DFT results

VW4Ge3 (space group I4/mcm), +1.5% biaxial strain in the (001) plane; v2-sregTM (remark: doubtful: the average over energy may be far from the value at the Fermi level itself, and can even change the other way); density of states within about 0.4 eV of the Fermi level 0.528 states/eV per atom
SrCaPdNiAs4 (space group No. 1); vdW-DF-cx; density of states within about 0.4 eV of the Fermi level 0.383 states/eV per atom